DFT results

compound & space group & system & theory & result \\
\hline
Hf2 Pt1 S3 Se3 & - & sheet & optB86b-vdW & electron affinity (EA) 4.9 eV \\
orthorhombic I5 In4 Tl1 & Immm & (100) slab, film thickness 7.2 Å & PBEsol & ionization potential (IP) 4.6 eV \\
HfCoAl5 & P4/mmm & neutral Hf vacancy, 28-atom cell, from the pure elements & PBEsol & E_form 1.7 eV \\
orthorhombic Ge2 Se2 Sn1 Te1 & Cmc2_1 & (110) slab, film thickness 5.7 Å & HSEsol & theoretical Eg 1.3 eV \\